Calculated properties

monoclinic VNbO4 (space group C2/c, #15), neutral Vac_{O} (3-fold site), supercell size: 24 atoms | LDA+U | calculated ε(lowest unoccupied) − ε(highest occupied): 0.000 eV
orthorhombic TaNb2AsP2 (space group Imm2, #44), neutral As_{i}, supercell size: 48 atoms | hybrid DFT (HSE06) | calculated ε(lowest unoccupied) − ε(highest occupied): 0.000 eV
Ta3S5 (space group P1), Cl substituting for S (site 10 of 10), 10% Cl | r²SCAN+D3(BJ)-ATM | calculated ε(lowest unoccupied) − ε(highest occupied): 0.000 eV
rhombohedral RbPt2Se3 (space group R-3m, #166), neutral V_{Se}, supercell size: 24 atoms | DFT (r2SCAN) | calculated ε(lowest unoccupied) − ε(highest occupied): 0.169 eV